Ca3Zr2NbN6 (space group C2/m) was studied in r²SCAN, where its bulk modulus B_0 equals 185 GPa.
Zr2Pd3Zn (space group P4mm) was studied in r²SCAN, where its shear elastic modulus equals 47.3 GPa, its modulus of elasticity equals 128 GPa, its ν equals 0.36, its density equals 9.16 g/cm^3, its bulk modulus (K) equals 149 GPa and its elastic anisotropy index Aᵁ equals 2.5.
Within r²SCAN, Al8Ta6O27F (space group P1) is found to have a m_h* along [111] of 3.2 m₀, a hole effective mass at 14° from the a axis of 19 m₀ and an effective hole mass 14° away from the [01−1] direction of 20 m₀.
Within r2SCAN shifted to the HSE06 gap, KBa3RuO6 (space group R-3c) is found to have a n(0) of 2.11, a high-frequency dielectric constant of 4.45, an index of refraction at 589 nm of 2.22, an optical birefringence (λ → ∞) of 0.038, a Δn at 589 nm of 0.053 and a reciprocal dispersive power of 10.
Within r2SCAN+rVV10 shifted to the HSE06 gap, Fr2TcCl6 (space group Fm-3m) is found to have a n(0) of 1.87, a high-frequency dielectric constant of 3.49, an index of refraction at 589 nm of 1.92, a reciprocal dispersive power of 20, a threshold energy for direct absorption of 1 per micrometer of 3.47 eV and a calculated onset–gap separation (E_onset − E_gap) of 0.16 eV.
Ba4AsSeI2 (space group P2/m) was studied in r2SCAN+rVV10, where its formation energy equals -1.90 eV/atom.
Within r2SCAN+rVV10, Sr2AuGaP (space group P21/m) is found to have a density of states at the Fermi energy including spin-orbit interaction of 0.30 per eV per atom.
Within HSE, Hf2Pd2InSb (space group I-42d) is found to have a calculated band gap of 0.55 eV.
Within r²SCAN, DyNi4Cd (space group F-43m) (remark: 4f levels left out) is found to have a calculated band gap of 0.00 eV.
Within r²SCAN, Y3Mg2RhIr2Sn (space group Amm2) is found to have an absorptive part of the interband relative permittivity at 0.5 eV of 78, an absorptive part of the interband relative permittivity at 0.75 eV of 44, an absorptive part of the interband relative permittivity at 1 eV of 35, an absorptive part of the interband relative permittivity at 1.25 eV of 25, an absorptive part of the interband relative permittivity at 1.5 eV of 26 and an absorptive part of the interband relative permittivity at 2 eV of 17.
Ti3Sn (space group Pmmn) was studied in r²SCAN, where its average Bader volume of Ti equals 14.7 Å^3 and its average Bader volume of Sn equals 28.1 Å^3.
Within r²SCAN, Pt3Al (space group Pm-3m) is found to have an average net Bader charge per Pt atom of -0.72 e and an average net Bader charge per Al atom of 2.17 e.
Within r2SCAN+U, Sm2Cu(SO4)2(TeO3)2 (space group P-1) is found to have a mean-field ordering temperature excluding 4f moments of 7.2 K and a Weiss constant θ without 4f-electron moments of -7.2 K.
V4Cr3Fe (space group P4/mmm) was studied in r²SCAN, where its V/N equals 12.6 Å3/atom.
Within r2SCAN+rVV10, CH3CsN2O (space group P212121) is found to have an occupation n_2p per N atom of 4.2, a centroid of the occupied N 2p PDOS (E_VBM = 0) of -3.66 eV, an occupation n_1s per H atom of 0.5 and a centroid of the occupied H 1s PDOS (E_VBM = 0) of -7.15 eV.
ScTiCo (space group P4/nmm) was studied in r²SCAN, where its V/N equals 17.0 Å3/atom.